DFT results

crystal  system  theory  remark  result
Si(111), with one F on each top Si atom  etch step ClF(g) → Cl (on the site's own Si) + F (on the site's own Si), with the surface's Si-Si (the named bond) and Si-F parted (the first reaction of ClF near the Si-Si back bond of (*Si)3SiF), 1.15 nm² cell  RPBE//r²SCAN+rVV10  r2SCAN+rVV10 missed its lab check on barriers; another bond may react more easily  E(TS) − E(adsorbed state) 0.54 eV; transition-state energy relative to the separated reactants 0.82 eV; reverse reaction barrier 3.53 eV; E$_a$,overall (largest rise from any state to a later one) 0.82 eV
α-cristobalite SiO$_2$(101) surface with 4.9 Si-H groups per nm²  reaction Si-H* + HfCl4 → Si-Cl* + HfHCl3, surface cell area 1.63 nm²  optB88-vdW//r²SCAN+rVV10  r2SCAN+rVV10 missed its lab check on barriers  surface reaction barrier starting from the adsorbed state 1.16 eV; transition-state energy relative to the separated reactants 0.65 eV
clean Si(001)-2×1 at an in-plane strain of −1.5%  reaction Ge (adatom) + Si (top layer) → Ge (top layer) + Si (adatom) (an adatom's exchange into the top layer), 2.29 nm² supercell  r²SCAN+rVV10  not checked against measurements; a bare dimer is flat rather than buckled in some state; a spin crossing wasn't calculated; its electronic state is in doubt  E$_a$ 1.30 eV; E$_a$,rev 1.00 eV